Au2Be (I4/mmm) by PBEsol + Boltzmann transport (remark: the same calculation in r2SCAN missed its lab check) -> phonon-limited electrical resistivity along a at 373 K 8.67 uOhm cm, c-axis phonon-limited resistivity at 373 K 8.87 uOhm cm, directionally averaged electron-phonon resistivity at 373 K 8.74 uOhm cm
Cu2As (P4/nmm) by RPBE + Boltzmann transport (remark: the same calculation in r2SCAN missed its lab check) -> phonon-limited electrical resistivity along a at 373 K 20.4 uOhm cm, c-axis phonon-limited resistivity at 373 K 25.5 uOhm cm, directionally averaged electron-phonon resistivity at 373 K 21.8 uOhm cm
Ti2PbC MAX phase by PBEsol + Boltzmann transport (remark: the same calculation in r2SCAN missed its lab check) -> phonon-limited electrical resistivity along a at 373 K 18.0 uOhm cm, c-axis phonon-limited resistivity at 373 K 61.8 uOhm cm, directionally averaged electron-phonon resistivity at 373 K 23.6 uOhm cm
NbS (P-6m2) by r²SCAN with spin–orbit coupling + Boltzmann transport (remark: the same calculation in r2SCAN missed its lab check) -> phonon-limited electrical resistivity along a at 373 K 30.6 uOhm cm, c-axis phonon-limited resistivity at 373 K 17.0 uOhm cm, directionally averaged electron-phonon resistivity at 373 K 24.2 uOhm cm
YPd2Si2 (I4/mmm) by PBEsol + Boltzmann transport (remark: the same calculation in r2SCAN missed its lab check) -> phonon-limited electrical resistivity along a at 373 K 27.9 uOhm cm, c-axis phonon-limited resistivity at 373 K 11.7 uOhm cm, directionally averaged electron-phonon resistivity at 373 K 19.1 uOhm cm
Cu2Sb (P4/nmm) by r²SCAN + Boltzmann transport (remark: this method missed its lab check) -> phonon-limited electrical resistivity along a at 373 K 11.1 uOhm cm, c-axis phonon-limited resistivity at 373 K 14.1 uOhm cm, directionally averaged electron-phonon resistivity at 373 K 12.0 uOhm cm